{"formula": "MoAl5", "sg": "R-3c", "case": "Cr substituting for Mo, 1 in 8", "xc": "PBE", "cell parameter a [Å]": 4.943, "unit cell dimension c [Å]": 26.24, "average distance from the dopant site to its 12 nearest neighbors [Å]": 2.760, "lattice volume change on a per-atom basis [%]": -0.559}
{"formula": "Bi3TeSe2", "sg": "P3m1", "case": "Cl substituting for Se (site 1 of 4), 8.33% Cl", "xc": "rev-vdW-DF2", "cell parameter a [Å]": 4.337, "unit cell dimension c [Å]": 23.27, "average distance from the dopant site to its 3 nearest neighbors [Å]": 3.010, "lattice volume change on a per-atom basis [%]": 0.453}
{"formula": "CoAl2", "sg": "P-3m1", "case": "Zn replacing Co (Zn_Co), 25% Zn", "xc": "PBE", "cell parameter a [Å]": 2.770, "unit cell dimension c [Å]": 13.14, "average distance from the dopant site to its 12 nearest neighbors [Å]": 2.729, "lattice volume change on a per-atom basis [%]": 2.989}
{"formula": "Mo2ReS5Se", "sg": "Cm", "xc": "PBE+D3(BJ)", "cell parameter a [Å]": 15.18, "unit-cell edge length b [Å]": 3.148, "unit cell dimension c [Å]": 7.072, "D_calc [g/cm³]": 6.518, "average distance from each atom to its closest neighbor [Å]": 2.396, "cell angle beta (conventional cell) [°]": 111.5}